First-principles data

| crystal | space group | case | method | remark | result |
|---|---|---|---|---|---|
| TiRh$_7$ | Fm$\bar{3}$m, No. 225 | - | PBEsol+SOC | - | DOS near E$_F$ (about ±0.2 eV) 0.897 states/eV per atom |
| TiV$_2$Si$_2$C$_5$ | P3m1, No. 156 | constrained to the TiNb$_2$Si$_2$C$_5$ lattice | AM05 | - | DOS near E$_F$ (about ±0.2 eV) 0.538 states/eV per atom |
| Zn2CuAs | Fm-3m | - | HSE06 | - | DOS near E$_F$ (about ±0.2 eV) 0.220 states/eV per atom; ⟨v$_F$⟩ 8.393 10⁵ m/s |
| ordered Ga$_{1.5}$Al$_{0.5}$NP | P3m1, No. 156 | -0.75% uniaxial deformation along [11$\bar{2}$0] | MS-PBEl | - | DOS near E$_F$ (about ±0.2 eV) 0.075 states/eV per atom |
| In2Te | Cmcm | - | HSE06 | - | DOS near E$_F$ (about ±0.2 eV) 0.297 states/eV per atom |
| Na$_2$MnO$_2$ | P$\bar{3}$m1, No. 164 | - | PBEsol+SOC | - | DOS near E$_F$ (about ±0.2 eV) 0.469 states/eV per atom; highest spin magnetic moment among all atomic sites 3.833 μB; largest magnitude of the atomic orbital moment μ$_L$ 0.012 μB |
| CrB-type ZrSi | - | - | r²SCAN | - | DOS near E$_F$ (about ±0.2 eV) 0.269 states/eV per atom |
| Mo$_2$RhNi | Pmmm, No. 47 | - | BEEF-vdW | - | DOS near E$_F$ (about ±0.2 eV) 0.822 states/eV per atom; ⟨v$_F$⟩ 3.423 10⁵ m/s |
| Zn$_2$AuCu | P4/mmm, No. 123 | constrained to the Pt$_2$AuCu lattice | rev-vdW-DF2 | - | DOS near E$_F$ (about ±0.2 eV) 0.281 states/eV per atom; ⟨v$_F$⟩ 9.553 10⁵ m/s |
| AuCuIn$_4$ | P4/mmm, No. 123 | biaxial ε$_∥$ = -0.5%, (110) plane | HSE06 | - | DOS near E$_F$ (about ±0.2 eV) 0.295 states/eV per atom; ΔE vs. the undeformed cell 0.416 meV per atom; mean biaxial stress (tension positive) -0.618 GPa |
| HfAgZn$_2$ | Fm$\bar{3}$m, No. 225 | - | r²SCAN+SOC | - | DOS near E$_F$ (about ±0.2 eV) 0.438 states/eV per atom; ⟨v$_F$⟩ 5.464 10⁵ m/s |
| Co2Sn3 | P-3m1 | - | HISS | - | DOS near E$_F$ (about ±0.2 eV) 0.264 states/eV per atom |
| TaAgPtPd | I$\bar{4}$m2, No. 119 | - | r²SCAN | - | DOS near E$_F$ (about ±0.2 eV) 0.823 states/eV per atom; ⟨v$_F$⟩ 2.719 10⁵ m/s; intraband plasma frequency ω$_p$ (isotropic average) 3.991 eV; intraband plasma energy for polarisation parallel to the basal plane 4.621 eV; intraband plasma energy for polarisation parallel to the c axis 2.253 eV; direction-averaged resistivity scaling figure of merit (ρ$_{0λ}$) 11.97 10⁻¹⁶ Ω m² |
| Ti$_2$AgAl$_3$ | P3m1, No. 156 | - | PBEsol | - | DOS near E$_F$ (about ±0.2 eV) 0.723 states/eV per atom; G$_{VRH}$ 36.67 GPa; VRH-averaged elastic modulus E 98.51 GPa; elastic stiffness c11 150.4 GPa; elastic stiffness c12 88.87 GPa; elastic stiffness c13 59.33 GPa |
| Ag2CuRu | I-4m2 | - | MS-PBEl | - | DOS near E$_F$ (about ±0.2 eV) 0.707 states/eV per atom; ⟨v$_F$⟩ 3.230 10⁵ m/s; spin polarization P close to the Fermi level -53.05 %; highest spin magnetic moment among all atomic sites 1.666 μB |
| fluorite-type LaH$_2$ | - | biaxial ε$_∥$ = +2%, (110) plane | HSE06 | - | DOS near E$_F$ (about ±0.2 eV) 0.252 states/eV per atom; ⟨v$_F$⟩ 6.445 10⁵ m/s; ΔE vs. the undeformed cell 5.187 meV per atom; mean biaxial stress (tension positive) 2.716 GPa |
| LaY$_2$Si$_6$ | R$\bar{3}$m, No. 166 | - | LDA | - | DOS near E$_F$ (about ±0.2 eV) 0.631 states/eV per atom |
| BaLa$_2$Zn$_2$ | Cmmm, No. 65 | - | r²SCAN+SOC | - | DOS near E$_F$ (about ±0.2 eV) 1.345 states/eV per atom |
| HfPd$_3$Zn$_2$ | P4/mmm, No. 123 | - | PBEsol | - | DOS near E$_F$ (about ±0.2 eV) 0.419 states/eV per atom; intraband plasma frequency ω$_p$ (isotropic average) 5.396 eV; intraband plasma energy for polarisation parallel to the basal plane 5.910 eV; intraband plasma energy for polarisation parallel to the c axis 4.183 eV; direction-averaged resistivity scaling figure of merit (ρ$_{0λ}$) 11.32 10⁻¹⁶ Ω m²; basal-plane ρλ 9.436 10⁻¹⁶ Ω m² |
| La2InSn | P4/mmm | - | SCAN | - | DOS near E$_F$ (about ±0.2 eV) 0.768 states/eV per atom; ⟨v$_F$⟩ 3.349 10⁵ m/s |
| MoAlB MAB phase | - | - | LDA | - | DOS near E$_F$ (about ±0.2 eV) 0.233 states/eV per atom |
| YInGa | P3m1, No. 156 | - | AM05 | - | DOS near E$_F$ (about ±0.2 eV) 0.409 states/eV per atom; ⟨v$_F$⟩ 6.188 10⁵ m/s |
| Si$_2$CGe | Pmn2$_1$, No. 31 | +2.4% uniaxial deformation along [010], cell otherwise fixed | r²SCAN | - | DOS near E$_F$ (about ±0.2 eV) 0.163 states/eV per atom; ΔE vs. the undeformed cell 7.182 meV per atom; axial stress under uniaxial loading (tensile positive) 6.212 GPa |
| Sc$_3$NiAl$_5$ | P$\bar{6}$2m, No. 189 | constrained to the La$_3$NiAl$_5$ lattice | SCAN | - | DOS near E$_F$ (about ±0.2 eV) 0.404 states/eV per atom |
| Sb$_3$Te$_2$ | R$\bar{3}$m, No. 166 | - | WC | doubtful: it relaxed to a cell whose proportions differ from the given one's by over 8% | DOS near E$_F$ (about ±0.2 eV) 0.640 states/eV per atom |
| AgCuIn$_2$Bi$_2$ | F222, No. 22 | - | PBEsol | - | DOS near E$_F$ (about ±0.2 eV) 0.381 states/eV per atom |
| Ag$_2$Tl | Cm, No. 8 | - | r²SCAN+D4 | - | DOS near E$_F$ (about ±0.2 eV) 0.376 states/eV per atom |
| MoSi2-type Au$_2$Al | I4/mmm, No. 139 | - | PBEsol | - | DOS near E$_F$ (about ±0.2 eV) 0.235 states/eV per atom; ⟨v$_F$⟩ 11.56 10⁵ m/s |
| SrAl$_5$ | F$\bar{4}$3m, No. 216 | - | PBEsol | doubtful | DOS near E$_F$ (about ±0.2 eV) 0.585 states/eV per atom |
| Cu$_3$SbS$_4$ | P$\bar{4}$3m, No. 215 | - | optB88-vdW | - | DOS near E$_F$ (about ±0.2 eV) 0.373 states/eV per atom; G$_{VRH}$ 20.19 GPa; VRH-averaged elastic modulus E 55.05 GPa; elastic stiffness c11 86.18 GPa; elastic stiffness c12 57.81 GPa; elastic stiffness c44 25.57 GPa |
| ordered PbGe$_{0.5}$Sn$_{0.5}$ | R$\bar{3}$m, No. 166 | - | optB86b-vdW | - | DOS near E$_F$ (about ±0.2 eV) 0.220 states/eV per atom |
| MgRh$_5$ | P$\bar{6}$2m, No. 189 | constrained to the MgCu$_5$ lattice | r²SCAN | - | DOS near E$_F$ (about ±0.2 eV) 0.822 states/eV per atom; intraband plasma frequency ω$_p$ (isotropic average) 3.638 eV; intraband plasma energy for polarisation parallel to the basal plane 3.354 eV; intraband plasma energy for polarisation parallel to the c axis 4.148 eV; direction-averaged resistivity scaling figure of merit (ρ$_{0λ}$) 14.04 10⁻¹⁶ Ω m²; basal-plane ρλ 15.96 10⁻¹⁶ Ω m² |